Calculated properties

Zr<sub>3</sub>Bi [#194] was studied in r2SCAN, where its formation energy per atom equals -0.23 eV per atom. Within r2SCAN, Ni<sub>3</sub>Zr<sub>4</sub>S<sub>8</sub> [#8] is found to have a formation energy per atom of -1.47 eV per atom. Ni<sub>2</sub>GaO<sub>4</sub> [#227] was studied in r2SCAN, where its formation energy per atom equals -1.48 eV per atom. LaTh<sub>2</sub>PS<sub>4</sub> [#33] was studied in r2SCAN+rVV10, where its formation energy per atom equals -2.21 eV per atom. BeNiS<sub>2</sub> [#131] was studied in r2SCAN+rVV10, where its formation energy per atom equals -0.79 eV per atom. Within r2SCAN, CaCo<sub>2</sub>Ni<sub>3</sub>P<sub>3</sub> [#63] (spin-paired calculation) is found to have a formation energy per atom of -0.73 eV per atom. Within r2SCAN, La7Pt4As6 [R-3m] is found to have a formation energy per atom of -1.57 eV per atom. Within r2SCAN+rVV10, CsSiCl<sub>3</sub> [#160] is found to have a formation energy per atom of -1.52 eV per atom.